DFT results

We ran HSE on L21 FeCo₂Ge and found that its mean atomic volume is 11.7 Å^3/atom.
We ran HSE on CaLaTeSe (space group P4/mmm, #123) (SL with (m, n) = (3, 3)) and found that its mean atomic volume is 30.3 Å^3/atom.